CuAu-ordered GaAlAs2 [P-4m2], -1.5% biaxial strain in the (100) plane by DFT-LDA => cell volume per atom 22.1 A^3/atom
orthorhombic CuGeO3 [Pmma, No. 51] by TPSSh (remark: not the ground state) => maximum local spin moment 0.702 μ_B
Pb2Cd2S3Te [Cm, No. 8], uniaxially strained by +1.6% along [010] by HSE (remark: without LO-TO splitting) => highest-frequency Γ mode without LO–TO splitting 237 cm-1
In3Al2NSb4 [R3m, No. 160] by sX-LDA => calculated band gap E_g 0.00 eV
LiAlSe2 [P-4m2] by GGA-PBEsol => G_Hill 16.83 GPa, aggregate Young's modulus Y (VRH) 44.57 GPa, c11 91.29 GPa, c12 13.94 GPa, c13 29.37 GPa
GaAlNP [P-4m2, No. 115] by vdW-DF3-opt1 => ΔE_f -0.58 eV atom⁻¹
KRhSe2 [R3m], +3% biaxial strain in the (0001) plane, other dimensions held by r²SCAN => wavenumber of the lowest-lying optical phonon at the Brillouin zone centre (negative if imaginary) 90.60 cm-1
BaSrCa2Au4Zn4 [C2/m, No. 12] by HSE => ΔE_f -0.56 eV atom⁻¹
CaScZn4 [Pmmm, No. 47] by DFT-LDA => density of states within about 0.2 eV of the Fermi energy 0.560 states/eV per atom
CdSnS3 [R-3, No. 148] by rVV10 => G_Hill 12.80 GPa, aggregate Young's modulus Y (VRH) 35.90 GPa, c11 107.2 GPa, c12 61.39 GPa, c13 36.95 GPa, c33 80.06 GPa
Mg4S2SeTe [C2/m, No. 12] by HSE => calculated band gap E_g 1.65 eV
Fe2AlGa3O8 [R-3m, No. 166] by MACE-MPA-0 (machine-learned potential) (remark: not the ground state; without LO-TO splitting) => highest-frequency Γ mode without LO–TO splitting 661 cm-1
TaCr7 [I4/mmm] by GGA-PBEsol => cell volume per atom 12.0 A^3/atom
Mo2CP [P63/mmc, No. 194] by HSE => density of states within about 0.2 eV of the Fermi energy 0.570 states/eV per atom
SnCdS2 [R-3m, No. 166] by N12 => ΔE_f -0.37 eV atom⁻¹
kesterite Cu2CdGeS4 [I-4] by vdW-DF-cx (remark: doubtful: it includes the strain energy of another functional's geometry) => ΔE_f -0.47 eV atom⁻¹
RbMgTlF4 [I4mm, No. 107], (001)-plane biaxial strain: -1.2% by r²SCAN => strain component in the direction normal to (001) 1.076 %
Ni2InSn [P4/mmm, No. 123] by MS-B86bl => density of states within about 0.4 eV of the Fermi energy 0.355 states/eV per atom
ScGaSe2O6F2 [Pm, No. 6] by OFR2 (remark: doubtful) => hole conductivity effective mass (directional harmonic mean) 2.298 m₀
NaSrInF6 [P312] by MACE-MPA-0 (machine-learned potential) => cell volume per atom 16.8 A^3/atom
Ce4Mn4SiGe3 [I4mm, No. 107] by HSE => cell volume per atom 18.8 A^3/atom
KSnFI2 [P21/m] by DFT-LDA => cell volume per atom 29.4 A^3/atom
Gd2Co2Si5Ge [Amm2, No. 38] by PET-OMat-S (machine-learned potential) => ΔE_f -0.65 eV atom⁻¹
Sn2TaSe4Te2 [C2/m, No. 12] by HSE06+D3(BJ) => ΔE_f -0.41 eV atom⁻¹